Computed values

Ti4NbN5 (No. 139) was studied in DFT-r2SCAN, where its electronic DOS in a window of about ±0.2 eV centered on the Fermi energy equals 0.410 states/eV per atom.

Rh4Cu2In2BC (I4/mmm) (+6.75% shear strain between [110] and [001]) was studied in AM05, where its electronic DOS in a window of about ±0.2 eV centered on the Fermi energy equals 0.331 states/eV per atom.

CuO (Cmce) (-0.5% uniaxial strain along [100]) was studied in DFT (LDA), where its electronic DOS in a window of about ±0.2 eV centered on the Fermi energy equals 0.719 states/eV per atom.

Within DFT-PBEsol, Pt5ZnP (No. 123) (under 10 GPa) is found to have an electronic DOS in a window of about ±0.2 eV centered on the Fermi energy of 0.430 states/eV per atom.